Calculated properties

formula & space group & system & theory & remark & result & experimental value \\
\hline
WMoSe4 & P-6m2 & neutral Se vacancy (next to 3 W), 24-atom cell, from the pure elements & r2SCAN+D3(BJ) & - & E_form 3.33 eV & - \\
TaVC₂ (112̄0) & No. 166 & 4.6 Å thick & PBE & - & electronic density of states near the Fermi level (within about 0.2 eV) 0.616 states/eV per atom & - \\
Ti₄CS & No. 22 & - & LDA & - & electronic density of states near the Fermi level (within about 0.4 eV) 0.652 states/eV per atom & - \\
2H-tin(IV) sulfide & - & free-standing 2D crystal, N = 4 layers & r2SCAN & - & electron affinity (EA) 5.16 eV & SnS2 (P-3m1): electron affinity = 4.24 eV \\
Al₄CoRh₂Ru & No. 99 & - & r2SCAN & - & calculated band gap Eg 0.00 eV & - \\
InGa2PAs2 & P3m1 & Zn substituting for In, 1 in 4 & rSCAN & doubtful: it includes the strain energy of another functional's geometry & substitutional energy 0.19 eV & - \\
Ge₃SSeTe (010) & No. 8 & 10.0 Å thick & r2SCAN & doubtful: it includes the strain energy of another functional's geometry & surface energy γ 0.25 J/m^2 & - \\
Cu₃Ni₂ (110) & No. 139 & 3.5 Å thick & PBEsol & - & magnetization M 0.19 μB/atom & - \\
TiWTa4Al18 & Cmmm & neutral Ta vacancy (site 2 of 2), 48-atom cell & PBEsol & - & electronic density of states near the Fermi level (within about 0.4 eV) 0.239 states/eV per atom & - \\
ordered Hf₀.₅Zr₀.₅As & No. 187 & Sb substituting for As (next to 6 Zr), 1 out of 16 & PBE & - & substitutional energy 0.88 eV & - \\
Al₄CuRu (112̄0) & No. 166 & 8.1 Å thick & PBEsol & - & electronic density of states near the Fermi level (within about 0.2 eV) 0.475 states/eV per atom & - \\
HfSSe & P21/m & sheet, 2 layers & r2SCAN & - & ionization potential 6.08 eV & - \\